First-principles data

## cubic zinc sulfide, O_S center
hybrid DFT (HSE06) results
sole stable charge state: 0.00 e